Calculated properties

amorphous Al0.27Ta0.27W0.27Cu0.19 was studied in r2SCAN (remark: a learned potential made the glass), where its mass density equals 12.45 g cm⁻³, its ⟨CN⟩ equals 12.3, its mean bond distance equals 2.813 Å and its energy of formation equals 0.0815 eV atom⁻¹. Within r²SCAN+rVV10, amorphous Si85N15 at 2.255 g/cm³ (remark: a learned potential made the glass) is found to have an elastic modulus (E) of 119 GPa, a ⟨CN⟩ of 3.80, a mean bond distance of 2.247 Å, an energy of formation of 0.0113 eV atom⁻¹ and a scalar pressure of -4.2 GPa.